DFT results

Task: estimate the r2SCAN result for Sr4Mg3 (I4/mmm).
Answer: energy liberated on incorporation of N2 4.20 eV per molecule and gravimetric N2 uptake in the first step 6.6 %

Task: estimate the r2SCAN result for half-Heusler MnNiSb (F-43m).
Answer: energy liberated on incorporation of N2 1.09 eV per molecule and gravimetric N2 uptake in the first step 6.0 %

Q: What does r2SCAN give for Sr3Cd2Pb2 (Immm)?
A: The energy liberated on incorporation of N2 is 2.34 eV per molecule and the gravimetric N2 uptake in the first step is 0.6 %.

Q: What does r2SCAN give for YPtGe (I41md)?
A: The energy liberated on incorporation of N2 is 2.50 eV per molecule and the gravimetric N2 uptake in the first step is 2.0 %.

Task: estimate the r2SCAN+rVV10 result for Sr2PdPt (Amm2).
Answer: energy liberated on incorporation of N2 2.54 eV per molecule